- Ni(111) (clean surface), ordered monolayer of the alkyne C14H26 (R-C≡CH → RCC* + ½ H2, R = dodecyl), coverage 3.85 molecules nm⁻², 1 per surface cell: BEEF-vdW on rev-vdW-DF2 geometries (remark: this kind of calculation missed its lab check; such changes were mostly too negative) work function shift relative to the uncoated surface -1.24 eV